Simulation summary

one Cl atom on free-standing graphene with a six-atom hole (one ring) whose 6 rim atoms are replaced by N
functional: rev-vdW-DF2 on r²SCAN+rVV10 geometries
remark: barely checked against measurements
energy of the deepest site relative to adsorption on the pristine sheet: 0.36 eV